compound & symmetry & functional & remark & formation energy [eV/atom] \\
\hline
BaFe2PAs & #107 & PBEsol & - & -0.77 \\
CaTiZnGa & #216 & TPSS & - & -0.11 \\
Y2PdTe & R-3m & PBEsol & - & -1.05 \\
NbTaW & #74 & PBEsol & - & 0.08 \\
AgIn2Ga3S4Se4 & #3 & PET-OMat-S (machine-learned potential) & - & -0.54 \\
MgSnSe2 & #164 & r²SCAN & - & -0.84 \\
AlPSeS2 & #12 & r2SCAN+rVV10 & doubtful: it includes the strain energy of another functional's geometry & -0.56 \\
HfMoS3Te & #156 & rVV10 & - & -0.88 \\
MgMo2Au3 & P4/mmm & SevenNet-l3i5 (machine-learned potential) & - & 0.05 \\
CsScCdBr6 & #149 & GAM & doubtful: it includes the strain energy of another functional's geometry & -1.46 \\
ZrRhPdAg & #47 & LDA & doubtful: it includes the strain energy of another functional's geometry & -0.60 \\
Ag2CuSbS4 & #121 & r²SCAN & - & -0.22 \\